DFT results

crystal & case & functional & remark & result \\
\hline
H transfer from adsorbed HCOOH to adsorbed acac, giving Hacac* + HCOO*, on Ir(111) & Hacac: acetylacetone (enol), acac: acetylacetonate & harmonic transition-state theory on rev-vdW-DF2 & this method missed its lab check on barriers & lg(k_f/s⁻¹) at 200 °C, site-normalised, unit coverages 12.2; lg(k_f/s⁻¹) at 300 °C, site-normalised, unit coverages 12.2; lg(k_f/s⁻¹) at 400 °C, site-normalised, unit coverages 12.2; base-10 logarithm of the per-site reverse rate constant in s⁻¹ at 300 °C and unit coverages 8.9 \\
H2_ads → 2 H_ads on Mo(110) (CO precoverage = 7.1 nm⁻²) & surface cell area 1.12 nm² & harmonic transition-state theory on RPBE//rev-vdW-DF2 & - & log10 of the rate constant of the forward reaction in s⁻¹ at 200 °C 12.6; log10 of the rate constant of the forward reaction in s⁻¹ at 300 °C 12.7; log10 of the rate constant of the forward reaction in s⁻¹ at 400 °C 12.7; base-10 logarithm of the per-site reverse rate constant in s⁻¹ at 300 °C and unit coverages 6.2; log10 of the reactive uptake coefficient at 300 °C, excluding site blocking by the layer -1.8 \\
reaction Ru(Me-amd)2(CO)* → Ru(Me-amd)(CO)* + Me-amd* on Ru(0001) & Me-amd: N,N'-dimethylacetamidinate & harmonic transition-state theory on optB88-vdW//rev-vdW-DF2 & the same calculation in rev-vdW-DF2 missed its lab check on barriers & log10 of the rate constant of the forward reaction in s⁻¹ at 200 °C 10.5; log10 of the rate constant of the forward reaction in s⁻¹ at 300 °C 11.3; log10 of the rate constant of the forward reaction in s⁻¹ at 400 °C 11.9; base-10 logarithm of the per-site reverse rate constant in s⁻¹ at 300 °C and unit coverages 5.0 \\
the reaction CF3* → CF2* + F* on Rh(211) & - & harmonic transition-state theory on r2SCAN+rVV10//rev-vdW-DF2 & the same calculation in rev-vdW-DF2 missed its lab check on barriers; the slab's lower magnetic state isn't used & log10 of the rate constant of the forward reaction in s⁻¹ at 200 °C 10.3; log10 of the rate constant of the forward reaction in s⁻¹ at 300 °C 10.8; log10 of the rate constant of the forward reaction in s⁻¹ at 400 °C 11.1; base-10 logarithm of the per-site reverse rate constant in s⁻¹ at 300 °C and unit coverages 2.9 \\
reaction Si2H6* → 2 SiH3* on Si-terminated C54-TiSi2(111) precovered with 8.8 Si per nm² & surface cell area 1.36 nm² & harmonic transition-state theory on RPBE//rev-vdW-DF2 & the reactant is unbound in this method, so this means little & log10 of the rate constant of the forward reaction in s⁻¹ at 200 °C 0.5; log10 of the rate constant of the forward reaction in s⁻¹ at 300 °C 2.5; log10 of the rate constant of the forward reaction in s⁻¹ at 400 °C 3.9 \\
elementary step RhCl3* + AlCl2* → AlCl3* + RhCl2* on Al/Rh-terminated RhAl(110) & - & harmonic transition-state theory on r2SCAN+rVV10//rev-vdW-DF2 & the same calculation in rev-vdW-DF2 missed its lab check on barriers; the path may rise further; only an estimate, as no saddle converged & lg(k_f/s⁻¹) at 200 °C, site-normalised, unit coverages 7.8; lg(k_f/s⁻¹) at 300 °C, site-normalised, unit coverages 8.6; lg(k_f/s⁻¹) at 400 °C, site-normalised, unit coverages 9.1; base-10 logarithm of the per-site reverse rate constant in s⁻¹ at 300 °C and unit coverages 2.9 \\
reaction Ti(N(CH3)2)(NH3)(Cp)* → Ti(NH3)(Cp)* + N(CH3)2* on N/Ti-terminated TiN(100) & - & harmonic transition-state theory on RPBE//rev-vdW-DF2 & a lower path, on which other bonds change too, may exist & log10 of the rate constant of the forward reaction in s⁻¹ at 200 °C -0.3; log10 of the rate constant of the forward reaction in s⁻¹ at 300 °C 2.1; log10 of the rate constant of the forward reaction in s⁻¹ at 400 °C 3.7; base-10 logarithm of the per-site reverse rate constant in s⁻¹ at 300 °C and unit coverages 5.1 \\
cleavage of hydrogen from surface-bound HCHO, with HCO and H both staying adsorbed, on tetragonal MoSi2(112) terminated by silicon & - & harmonic transition-state theory on RPBE//rev-vdW-DF2 & - & log10 of the rate constant of the forward reaction in s⁻¹ at 200 °C 1.0; log10 of the rate constant of the forward reaction in s⁻¹ at 300 °C 3.1; log10 of the rate constant of the forward reaction in s⁻¹ at 400 °C 4.6; base-10 logarithm of the per-site reverse rate constant in s⁻¹ at 300 °C and unit coverages 4.8; log10 γ at 300 °C, γ = reaction probability per gas-surface collision -4.6 \\
reaction Al(CH3)2Cl* → Al(CH3)Cl* + CH3* on Al-terminated θ-CuAl2(001) precovered with 15.7 Al per nm² & surface cell area 1.46 nm² & harmonic transition-state theory on optB88-vdW//rev-vdW-DF2 & the same calculation in rev-vdW-DF2 missed its lab check on clean surfaces' barriers; may be too fast, as any rise to the separated fragments isn't counted & log10 of the rate constant of the forward reaction in s⁻¹ at 200 °C 9.9; log10 of the rate constant of the forward reaction in s⁻¹ at 300 °C 10.4; log10 of the rate constant of the forward reaction in s⁻¹ at 400 °C 10.7; log10 γ at 300 °C, γ = reaction probability per gas-surface collision 0.0 \\
BO* → B* + O* on Ru/Si-terminated CsCl-type RuSi(110) & - & harmonic transition-state theory on r2SCAN+rVV10//rev-vdW-DF2 & the same calculation in rev-vdW-DF2 missed its lab check on barriers; the surface itself rearranges & log10 of the rate constant of the forward reaction in s⁻¹ at 200 °C -12.1; log10 of the rate constant of the forward reaction in s⁻¹ at 300 °C -7.9; log10 of the rate constant of the forward reaction in s⁻¹ at 400 °C -5.0; base-10 logarithm of the per-site reverse rate constant in s⁻¹ at 300 °C and unit coverages 3.3 \\